Simulation summary

Q: What does PBE give for TaNbO5 (Pm) (+1.2% biaxial strain in the (010) plane)?
A: The largest Ta–ligand distance in the first coordination shell is 2.195 Å and the out-of-plane strain normal to (010) is -0.356 %.

Q: What does r2SCAN give for Ge$_{2}$Si$_{2}$TaTi$_{3}$ (Pmmm) (+4.5% uniaxial strain along [010])?
A: The largest Ta–ligand distance in the first coordination shell is 3.012 Å and the strain averaged over the two transverse directions is -0.821 %.